Simulation summary

AlAuCuHf (F-43m) by r2SCAN meta-GGA -> average volume per atom 16.3 Å³/atom